When Dy3ScAlS7 (P63) is calculated with r2SCAN+rVV10, the current spin polarization (I_maj − I_min)/(I_maj + I_min) is 0.00 %, the square root of the Fermi-surface average of v_F² is 1.80 10⁵ m/s, the ωp,min over all directions is 0.63 eV, the ρλ product is 64.4 10⁻¹⁶ Ω m², the minimum ρλ over the transport axes is 30.1 10⁻¹⁶ Ω m² and the (ρλ)_max (worst axis) is 150.4 10⁻¹⁶ Ω m².
When Ge₅SbTe₄ (I4/mmm) is calculated with r2SCAN+rVV10, the current spin polarization (I_maj − I_min)/(I_maj + I_min) is 0.00 %, the square root of the Fermi-surface average of v_F² is 6.26 10⁵ m/s, the ωp,min over all directions is 2.87 eV, the ρλ product is 25.1 10⁻¹⁶ Ω m², the minimum ρλ over the transport axes is 21.8 10⁻¹⁶ Ω m² and the (ρλ)_max (worst axis) is 36.3 10⁻¹⁶ Ω m².